Task: estimate the r2SCAN+SOC result for orthorhombic CaCu₂GaGe(100) surface [Imm2] (12.0 Å film) (remark: doubtful: it includes the strain energy of another functional's geometry).
Answer: γ_surf 1.10 J/m²

Task: estimate the LDA result for monoclinic InGa₃N₂As₂ [Cm] (remark: doubtful: it includes the strain energy of another functional's geometry).
Answer: formation enthalpy -0.04 eV atom⁻¹

Q: What does r2SCAN give for a silicon dopant on a tellurium site in zinc blende magnesium telluride (1 in 16)?
A: The ΔE_sub is 4.90 eV.

Task: estimate the optB88-vdW result for tetragonal Ca₂CoNiO₂ [I-42m].
Answer: D(E) averaged from about 0.4 eV below to about 0.4 eV above E_F 0.485 states/eV per atom, spin polarization near E_F -80.67 % and largest local magnetic moment (spin contribution) 0.891 μB

Task: estimate the r2SCAN result for monoclinic Mn₂Co₈AlIn₅ [P2/m].
Answer: ρ_calc 8.863 g/cc, average nearest-neighbour interatomic distance 2.571 Å, a-axis length 7.404 Å, b lattice parameter 4.271 Å, unit cell dimension c 7.429 Å and angle between the a and c axes of the conventional cell 109.4 deg

Q: What does r2SCAN give for the (11-20) surface of W2RuNi2Si4 [P3m1] (5.9 Å film)?
A: The work function is 4.65 eV.

Q: What does HSEsol give for the (10-10) surface of Sc4Ru3Ga [R-3m] (3.9 Å film)?
A: The work function is 3.13 eV.

Q: What does HSE06 give for matlockite-type gadolinium oxychloride(100) surface (3.9 Å film)?
A: The calculated band-gap energy is 6.10 eV.